Nb4AlC3(0001) with a 1T'-MoTe2(001) overlayer by r2SCAN+rVV10 → W_sep 1.95 J/m^2, minimum atom–atom distance between film and substrate 2.71 Å, contact potential difference Φ(MoTe2) − Φ(Nb4AlC3) 0.14 eV
AuSn(10-11) with a TaNi2(001) overlayer by r2SCAN+rVV10 → W_sep 3.47 J/m^2, minimum atom–atom distance between film and substrate 2.64 Å, contact potential difference Φ(TaNi2) − Φ(AuSn) 0.81 eV
YScO3/BaxPb1−xTiO3 (x = 0.5) heterostructure grown on SrTiO3(001) by a dielectric-dependent hybrid with spin–orbit coupling (remark: this method failed a lab check: barrier for electrons) → barrier height for electrons going from YScO3 to Ba0.5Pb0.5TiO3 -3.230 eV
Zr(0001)/Ti-terminated TiB2(0001) by r2SCAN+rVV10 → W_sep 4.23 J/m^2, interfacial work of adhesion (bounded above by 2γ of the metal) 3.90 J/m^2, equilibrium contact angle 0 deg, equilibrium interfacial distance d_0 2.60 Å
ZnO(11-20) with a cubic ZnS(100) overlayer by r2SCAN+rVV10 → W_sep 1.41 J/m^2, minimum atom–atom distance between film and substrate 1.92 Å, interfacial dipole energy -0.42 eV
Ag(001) on SrHfO3(001) (orthorhombic perovskite structure) by r2SCAN+rVV10 with HSE06 band edges → Schottky barrier Φ_n 2.39 eV
Pm-3m TbMg(100) on Pnnm FeAs2(101) by r2SCAN+rVV10 → minimum atom–atom distance between film and substrate 2.60 Å, interfacial dipole energy -2.01 eV
SiSe2(010) deposited on rhombohedral BaTiO3(11-20) by r2SCAN+rVV10 with HSE06 band edges → barrier height for holes going from SiSe2 to BaTiO3 0.62 eV, barrier height for electrons going from BaTiO3 to SiSe2 -0.39 eV
InxGa1−xAs (x = 0.6875)/InxAl1−xP (x = 0.8125) heterostructure grown on InP(110) by HSE06 with spin–orbit coupling → barrier height for electrons going from In0.6875Ga0.3125As to In0.8125Al0.1875P 0.537 eV, barrier height for holes going from In0.6875Ga0.3125As to In0.8125Al0.1875P 0.577 eV, theoretical band gap E_g of In0.6875Ga0.3125As 0.500 eV, theoretical band gap E_g of In0.8125Al0.1875P 1.614 eV
La/InAs(110) interface by r2SCAN with HSE06 band edges (remark: this method failed a lab check: a barrier's change between two contacts on one III–V crystal; this method failed a lab check: a barrier's change between two nitrides or other such compounds on Si or Ge) → Schottky barrier Φ_n -0.62 eV, Schottky barrier Φ_p 0.87 eV
YSe/AlN(10-10) interface by r²SCAN → interfacial energy per unit area (γ_int) 1.49 J/m^2
Fe on AlGaN2(10-10) by r2SCAN with HSE06 band edges (remark: this method failed its lab check) → Schottky barrier Φ_n 1.95 eV, Schottky barrier Φ_p 2.23 eV
C49-TiSi2/Si(110) interface, with P segregation by r²SCAN → interfacial energy per unit area (γ_int) 1.10 J/m^2
TiAlN2(001) [rock salt (100)] with a Ti2AlC(0001) overlayer by r2SCAN+rVV10 → W_sep 2.79 J/m^2, minimum atom–atom distance between film and substrate 2.12 Å, contact potential difference Φ(Ti2AlC) − Φ(TiAlN2) 3.11 eV
Ca2SiO4(010) with a NiSb(10-10) overlayer by r2SCAN+rVV10 (remark: this method failed a lab check: work of separation) → W_sep 0.72 J/m^2
Zn2SnO4(001) [spinel (100)] with a NbO(100) overlayer by r2SCAN+rVV10 → minimum atom–atom distance between film and substrate 2.09 Å, interfacial dipole energy -0.08 eV